First-principles data

Within HSE06, the Hf-Zr pair ($\mathrm{Hf_{Al}}$–$\mathrm{Zr_{Al}}$) in AlN (charge +1, spin 1/2, about C1 symmetry, nucleus: Al with 4 N at 1.86 to 1.90 Å, 3.15 Å from the atom with the most spin) is found to have a quadrupole coupling eQVzz/h of ²⁷Al of -4.00 MHz, a field-gradient asymmetry η of 0.15, a net spin on the atom (in its Voronoi cell) of 0.004 electrons, a net s spin on the atom (in its PAW sphere) of 0.001 electrons, a net p spin on the atom (in its PAW sphere) of 0.001 electrons and a net d spin on the atom (in its PAW sphere) of 0.001 electrons.
Within HSE06, the N-Si pair ($\mathrm{N_{O}}$–$\mathrm{Si_{Al}}$) in α-Al$_2$O$_3$ (charge +1, spin 1/2, about C1 symmetry, nucleus: Al with 5 O at 1.82 to 1.99 Å and 1 N at 2.16 Å, 2.16 Å from the atom with the most spin) is found to have a quadrupole coupling eQVzz/h of ²⁷Al of 3.96 MHz, a field-gradient asymmetry η of 0.47, a net spin on the atom (in its Voronoi cell) of 0.015 electrons, a net p spin on the atom (in its PAW sphere) of 0.004 electrons and a net d spin on the atom (in its PAW sphere) of 0.004 electrons.